Calculated properties

PBE gives Cd6S3SeTe2 (space group #156) a calculated band gap of 0.00 eV.
HSE06 predicts that AlGaAsSb (space group #156) has a calculated band gap of 1.10 eV.
PBEsol gives Ge5Si3 (space group #6) a calculated band gap of 0.15 eV.
PBEsol predicts that Fe4CaSb12 skutterudite has a calculated band gap of 0.00 eV. When it is measured, the band gap is 0 eV (filled skutterudite, a metal, no gap).
revPBE predicts that Pb2LaRbO6 (space group #123) has a calculated band gap of 0.00 eV.
PBEsol gives 3C-silicon carbide (space group #216) (+0.5% biaxial strain in the (001) plane) a calculated band gap of 1.15 eV. When unstrained SiC (3C, F-43m) is measured, the band gap is 2.2 eV (bulk).
r2SCAN predicts that Ti2Zr (space group #191) (+1% biaxial strain in the (0001) plane) has a calculated band gap of 0.00 eV.
HSE06 predicts that cubic K2SnCl6 (space group Fm-3m) (+2.25% biaxial strain in the (001) plane, other dimensions held) has a calculated band gap of 3.82 eV.
r2SCAN predicts that layered perovskite potassium tetrafluoromanganate(II) (+1.5% uniaxial strain along [110], other dimensions held) has a calculated band gap of 2.85 eV.
HSE06@PBE gives tin(II) sulfide (SnS) (space group #64) a calculated band gap of 1.07 eV. When SnS (α, herzenbergite) is measured, the band gap is 1.1 eV (bulk).
PBE gives FeB-type titanium monosilicide (space group #62) (+0.75% uniaxial strain along [001]) a calculated band gap of 0.00 eV. When unstrained TiSi (Pnma) is measured, the band gap is 0 eV (metallic, no gap).
HSE06@PBE predicts that NbTaLi2O6 (space group #146) (+3% uniaxial strain along [0001]) has a calculated band gap of 5.43 eV.